Computed values

Compound  Symmetry  System  Functional  Remark  Surface energy [J/m²]
monoclinic La₂YCu₃O₆  C2/m, No. 12  (110) face, film 7.2 angstroms in thickness  PBEsol  -  0.71
tetragonal Sc₅NiAg₄  P4/mmm, No. 123  (110) face, film 9.3 angstroms in thickness  PBEsol  -  1.25
rhombohedral Ti₇Ni₆  R3̄m, No. 166  (101̄1) face, film 12.3 angstroms in thickness  HSE06  doubtful: it includes the strain energy of another functional's geometry  2.30
cubic NiBi₂  Pa3̄, No. 205  (110) face, film 6.9 angstroms in thickness  HSE06  doubtful: it includes the strain energy of another functional's geometry  0.47
trigonal In₂Ga₂P₃As  P3m1, No. 156  (112̄0) face, film 10.1 angstroms in thickness  r²SCAN+D3(BJ)  -  0.69
MoCo5  P-62m  (10-10) surface, 11.3 Å film  EAM (force field)  -  2.06
tetragonal Ca₅Au₄Ge  P4/mmm, No. 123  (110) face, film 5.0 angstroms in thickness  optB88-vdW  doubtful: it includes the strain energy of another functional's geometry  0.79
hexagonal IrSb  P6₃/mmc, No. 194  (112̄0) face, film 10.0 angstroms in thickness  PET-MAD-S 1.6 (machine-learned potential)  -  1.26
orthorhombic Co₃Si  Cmcm, No. 63  (001) face, film 10.9 angstroms in thickness  r²SCAN  -  2.37
rhombohedral PrAlH₆  R3̄m, No. 166  (112̄0) face, film 12.6 angstroms in thickness  PBEsol  -  0.58
Ti6MoCo5  Immm  (001) surface, 12.6 Å film  EAM (force field)  -  1.63
orthorhombic HfZr₂N  Cmc2₁, No. 36  (100) face, film 6.4 angstroms in thickness  PBEsol  -  2.26
tetragonal LaAu₂Zn₂  I4/mmm, No. 139  (100) face, film 8.2 angstroms in thickness  HSE06  doubtful: it includes the strain energy of another functional's geometry  1.04
tetragonal Ba₅Zn₄Ga  P4/mmm, No. 123  (110) face, film 11.3 angstroms in thickness  HISS  doubtful: it includes the strain energy of another functional's geometry  0.42
monoclinic Nb₈V₂Mo  C2/m, No. 12  (100) face, film 22.6 angstroms in thickness  r²SCAN  -  2.68
wurtzite-derived BeSiN₂  -  (010) face, film 5.7 angstroms in thickness  PET-OMat-S (machine-learned potential)  -  2.23
trigonal SrZnO₂  P3₁21, No. 152  (101̄0) face, film 6.5 angstroms in thickness  rigid-ion Morse (force field)  -  1.11
tetragonal BaMg₂Sn₂  P4/nmm, No. 129  (100) face, film 7.3 angstroms in thickness  PET-OMAD-S (machine-learned potential)  -  0.67
Ga3PAs2  C2221  (110) surface, 10.6 Å film  PBEsol  -  1.04
rhombohedral PdAuBi₆  R3̄, No. 148  (112̄0) face, film 10.5 angstroms in thickness  r²SCAN+SOC  -  0.37
tetragonal Zr₂Ti₂VN₅  I4mm, No. 107  (110) face, film 8.7 angstroms in thickness  HSE06  doubtful: it includes the strain energy of another functional's geometry  1.18
AgCu9  Pmmm  (110) surface, 4.2 Å film  MACE-MPA-0 (machine-learned potential)  -  1.12
tetragonal GaAl₄P₂As₃  I4̄m2, No. 119  (100) face, film 4.0 angstroms in thickness  PBEsol  -  0.70
MAX-phase V₂GaC  -  (101̄0) face, film 5.0 angstroms in thickness  r²SCAN+SOC  doubtful: it includes the strain energy of another functional's geometry  2.81
Cs2AgBiCl6  I4/m  (100) surface, 11.3 Å film  r²SCAN  doubtful: it includes the strain energy of another functional's geometry  0.26
tetragonal MnAuAg  I4mm, No. 107  (100) face, film 6.6 angstroms in thickness  HSE06  doubtful: it includes the strain energy of another functional's geometry  1.14
cubic TiMn₂Sb  Fm3̄m, No. 225  (110) face, film 6.4 angstroms in thickness  BEEF-vdW  doubtful: it includes the strain energy of another functional's geometry  1.65
ScIrCoIn  F-43m  (110) surface, 4.4 Å film  PET-OMat-S (machine-learned potential)  -  1.28
tetragonal Fr₂MgF₄  I4/mmm, No. 139  (100) face, film 4.2 angstroms in thickness  PBEsol  -  0.28
tetragonal Rb₄SSe  P4/mmm, No. 123  (101) face, film 9.0 angstroms in thickness  PET-OMat-S+D3(BJ) (machine-learned potential)  -  0.23
AlSn4  Ccce  (001) surface, 6.6 Å film  PBEsol  -  0.56
hexagonal Ca₂RhAl₃  P6₃/mmc, No. 194  (101̄0) face, film 9.6 angstroms in thickness  r²SCAN  -  0.96